formula, space group, method, remark, result
Sr3Co2NbO9, C2, r2SCAN+U and HSE06, signs depend on the cell's orientation, piezoelectric charge coefficient d34 72.6 pC/N; piezoelectric charge coefficient d36 74.6 pC/N
Sr3Al3Ge2SbO14, P321, r2SCAN, signs depend on the cell's orientation, piezoelectric charge coefficient d11 -4.9 pC/N; piezoelectric charge coefficient d14 -1.1 pC/N
BaCoRhO6, P1, r2SCAN+U and HSE06, signs depend on the cell's orientation, piezoelectric charge coefficient d11 2.4 pC/N; piezoelectric charge coefficient d12 -1.7 pC/N; piezoelectric charge coefficient d13 -1.8 pC/N; piezoelectric charge coefficient d14 -6.0 pC/N; piezoelectric charge coefficient d15 -2.6 pC/N; piezoelectric charge coefficient d16 0.9 pC/N
Ag3VSeS3, R3m, r2SCAN+rVV10 and r2SCAN, signs depend on the cell's orientation, piezoelectric charge coefficient d15 -8.7 pC/N; piezoelectric charge coefficient d22 -5.7 pC/N; piezoelectric charge coefficient d31 -3.7 pC/N; piezoelectric charge coefficient d33 8.4 pC/N
CuAlCl4, P-42c, r2SCAN, signs depend on the cell's orientation, piezoelectric charge coefficient d14 6.5 pC/N; piezoelectric charge coefficient d36 14.0 pC/N
ordered Mg0.2Zn0.8S, P3m1, r2SCAN, signs depend on the cell's orientation, piezoelectric charge coefficient d15 6.4 pC/N; piezoelectric charge coefficient d22 0.8 pC/N; piezoelectric charge coefficient d31 1.6 pC/N; piezoelectric charge coefficient d33 -2.7 pC/N
BaDyFe4O7, P1, r2SCAN+U and HSE06, signs depend on the cell's orientation, piezoelectric charge coefficient d31 7.4 pC/N; piezoelectric charge coefficient d32 -7.5 pC/N; piezoelectric charge coefficient d33 -0.9 pC/N; piezoelectric charge coefficient d34 2.9 pC/N; piezoelectric charge coefficient d35 2.0 pC/N; piezoelectric charge coefficient d36 -5.9 pC/N
Cr4OF11, P1, r2SCAN+U and HSE06, signs depend on the cell's orientation, piezoelectric charge coefficient d31 -0.4 pC/N; piezoelectric charge coefficient d32 -0.1 pC/N; piezoelectric charge coefficient d33 -0.1 pC/N; piezoelectric charge coefficient d34 -0.2 pC/N; piezoelectric charge coefficient d35 -0.4 pC/N; piezoelectric charge coefficient d36 -0.5 pC/N